We ran DFT (LDA) on C2MnN2S2 (space group P-1) and found that its net magnetic moment μ is 0.00 μ_B/atom.
We ran DFT-PBEsol on Au3Nb3V (space group P-6m2) (remark: not the ground state) and found that its net magnetic moment μ is 0.17 μ_B/atom.
We ran DFT-HSE06 on Ba3S6Ti2 (space group I4/mmm) (-1% biaxial strain in the (001) plane) (remark: doubtful: the run may have ended in a false, metastable or unconverged electronic or spin state) and found that its net magnetic moment μ is 0.06 μ_B/atom.
When spinel CuGa2O4 (space group Fd-3m) is calculated with PBEsol+SOC, the net magnetic moment μ is 0.14 μ_B/atom.
We ran DFT-HSE06 on Ag3DyGa2 (space group P6/mmm) (on the lattice of DyCu3Ga2) and found that its net magnetic moment μ is 0.77 μ_B/atom.
We ran SCAN+rVV10 on As2CsCuK2Rb (space group R3m) and found that its net magnetic moment μ is 0.14 μ_B/atom.
When CrF6Sr (space group P312) is calculated with rSCAN, the net magnetic moment μ is 0.25 μ_B/atom.
When LiNi9Pd2 (space group P-3m1) (on the lattice of LiPd2Cu9) is calculated with DFT-r2SCAN, the net magnetic moment μ is 0.60 μ_B/atom.
We ran DFT (LDA) on Fe4Al3 (space group I4/mmm) (+3% uniaxial strain along [001]) and found that its net magnetic moment μ is 1.08 μ_B/atom.
When Co6MnSi4V (space group C2/m) (on the lattice of MnVCo6Ga4) is calculated with DFT-PBEsol, the net magnetic moment μ is 0.82 μ_B/atom.
When MnO6Pt3 (space group Cmmm) is calculated with mBEEF (remark: not the ground state), the net magnetic moment μ is 0.50 μ_B/atom.
We ran DFT-r2SCAN on MnPt5 (space group P4/mmm) (remark: not the ground state) and found that its net magnetic moment μ is 0.58 μ_B/atom.
We ran rVV10 on CoCrCuS4 (space group P222) and found that its net magnetic moment μ is 0.28 μ_B/atom.
We ran DFT-PBEsol on Pd2V (space group Cmcm) and found that its net magnetic moment μ is 0.20 μ_B/atom.
When VS (space group Cm) (on the lattice of NbS) is calculated with DFT (LDA), the net magnetic moment μ is 0.00 μ_B/atom.
When plutonium(III) chloride (PuCl3) (space group P6_3/m) is calculated with PBEsol+SOC, the net magnetic moment μ is 1.17 μ_B/atom.